Calculated properties

a (111)-oriented tetragonal TiVAl2 surface (space group I4/mmm) was studied in DFT-r2SCAN, where its E_surf equals 1.96 J/m^2.
Within DFT-HSE06, CsLiAl4Sb2Te4 (space group C2) is found to have a calculated Eg (direct) of 1.90 eV and a calculated E_gap with SO coupling of 1.75 eV.
Within r²SCAN+rVV10, monoclinic Rb2Ge2SiO7 (space group P2_1) is found to have a net magnetization of 0.00 μ_B/atom.
Within r²SCAN+rVV10 with independent particles and HSE06's gap, at 589 nm, AuRhS2 (space group R-3m) (gap: HSE06, wavelength: 589, thickness: 500) is found to have an index of refraction at λ = 589 nm (if hν is below the direct bandgap) of 3.86 and a double refraction at 589 nm (if that is longer than the direct-gap wavelength) of 0.526.
Within r²SCANh, trigonal Li2BaSrSb2 (space group P-3m1) is found to have a calculated Eg (direct) of 1.77 eV, a calculated E_gap with SO coupling of 1.26 eV, a volumetric mass density of 4.45 g/cm^3 and an E_compound − E_competing phases of 2 meV atom⁻¹.
rhombohedral CaZrS3 (space group R-3) was studied in DD-r²SCANH with spin-orbit coupling, where its DD-r2SCANH minimum direct gap minus fundamental gap equals 0.18 eV.
Within DFT-r2SCAN, tetragonal KTeOF5 (space group P4/nmm) is found to have a volumetric mass density of 3.25 g/cm^3, an E_compound − E_competing phases of 57 meV atom⁻¹ and a cohesive energy of 3.49 eV/atom.
Mo23Rh4Al3 (space group P4/nmm) was studied in DFT-r2SCAN, where its ΔHf equals -0.20 eV/atom.
cubic PaFeSn (space group F-43m) was studied in DFT-r2SCAN, where its ΔHf equals -0.09 eV/atom.
Within DFT-r2SCAN, monoclinic Cd2AlPaO6 (space group P2_1/c) is found to have a net magnetization of 0.00 μ_B/atom.
Within r²SCAN+rVV10, In6As2Se5S (space group Pmm2) is found to have a ΔHf of -0.57 eV/atom.
trigonal Mg4Mo2O9 (space group P-3c1) (spin-restricted) was studied in r²SCAN+U, where its ΔHf equals -2.50 eV/atom.